Within r2SCAN+rVV10, S4I2O15 [P1] is found to have an elastic constant (C44) of 12.1 GPa, an elastic constant (C55) of 15.1 GPa, an elastic constant (C66) of 13.3 GPa, an elastic constant (C14) of 1.0 GPa, an elastic constant (C15) of 0.2 GPa and an elastic constant (C16) of -3.1 GPa.

Cu2MnSiS4 [Pmn21] was studied in r²SCAN, where its elastic constant (C11) equals 126 GPa, its elastic constant (C12) equals 61.6 GPa, its elastic constant (C13) equals 56.0 GPa, its elastic constant (C22) equals 117 GPa, its elastic constant (C23) equals 53.0 GPa and its elastic constant (C33) equals 149 GPa.